DFT results

Crystal, Symmetry, System, Theory, Result, experiment
Pd2Co3NiO6, C2/m, "(100) surface, 7.1 Å film", PET-OMat-S (machine-learned potential), surface energy 0.9 J/m2, -
Si3CGe2, Imm2, "(100) facet, 3.6 Å thick film", DFT-PBEsol, mean distance to the nearest neighbour 1.989 Å; distance between the film's outermost nuclei 2.867 Å; shortest distance between two atoms 1.801 Å, -
Cu2HfP2, P-3m1, "(0001) surface, 12.1 Å film", DFT-PBEsol, theoretical band gap 0.0 eV, -
TaNbCN, P3m1, "neutral O interstitial (O_{i}), vs. pure elements, 36 atoms/cell", DFT-PBEsol, defect formation energy 0.2 eV, -
HfTi3Si8, C2, "As substituting for Si (next to 2 Si and 4 Ti), 1 in 24", DFT-PBEsol, substitution energy 0.7 eV, -
TiPtSeS2Te, -, atomically thin sheet, PET-MAD-S 1.6 (machine-learned potential), energy of formation -0.8 eV/atom, -
zinc-blende GaAs, F-43m, "(110) surface, 16.3 Å film", DFT-PBEsol, surface energy 0.7 J/m2, "surface energy = 0.87 J/m² ((110) face, fracture energy, fracture experiments)"
Zn2Hg2S3Se, Pmm2, "neutral Se vacancy, 32-atom cell", DFT-PBE, theoretical widest gap near the Fermi level 1.041 eV; theoretical gap between filled and empty levels 1.041 eV, -
filled skutterudite EuRu4P12, -, "Os incorporated on the Ru sublattice (Os_{Ru}), substituted fraction x = 1/8", DFT (LDA), net spin moment of the cell 13.26 μB; largest spin moment on one atom 6.563 μB, -
platinum diselenide, -, atomically thin sheet, HSE06@PBE, theoretical band gap 1.9 eV, -
MoGeSi, I4mm, "(100) surface, 8.1 Å film", DFT-PBEsol, mean distance to the nearest neighbour 2.580 Å; distance between the film's outermost nuclei 6.599 Å; shortest distance between two atoms 2.520 Å, -
SnSi2CGe2, Imm2, "(100) facet, 5.8 Å thick film", DFT-PBEsol, work function 4.8 eV, -